Simulation summary

We ran DFT-HSE06 on tetragonal Mn₅SeTe₄ (#119) (lattice fixed to that of Cd₅SeTe₄) and found that its compression modulus is 31 GPa. When trigonal Fe₃Al₂Si (#164) is calculated with SevenNet-l3i5 (machine-learned potential), the compression modulus is 231 GPa. We ran DFT-r2SCAN on cubic NpN₂ (#225) and found that its compression modulus is 236 GPa. When Sn5Si3 (P-4m2) is calculated with MACE-MPA-0 (machine-learned potential), the compression modulus is 53 GPa. When Ta7Ge (Pm-3) is calculated with PET-OMat-S (machine-learned potential), the compression modulus is 183 GPa. When tetragonal Ni₅AuIn₂ (#139) is calculated with DFT-PBEsol, the compression modulus is 173 GPa. We ran PET-OMat-S (machine-learned potential) on monoclinic BaSrMg₄O₆ (#12) and found that its compression modulus is 109 GPa. We ran PET-OMat-S (machine-learned potential) on tetragonal Ti₃Pd₄ (#139) (remark: doubtful: the cell is unstable against strain in DFT) and found that its compression modulus is 146 GPa. We ran DFT-r2SCAN on cubic Cr₁₁Si₅ (#221) (remark: doubtful) and found that its compression modulus is 142 GPa. When tetragonal TiFePt₂ (#139) is calculated with PET-OMat-S (machine-learned potential), the compression modulus is 161 GPa. When rhombohedral Ba₂PdTe (#166) is calculated with MACE-MPA-0 (machine-learned potential), the compression modulus is 27 GPa. We ran MACE-MPA-0 (machine-learned potential) on hexagonal Mn₃GeN₂ (#194) and found that its compression modulus is 75 GPa.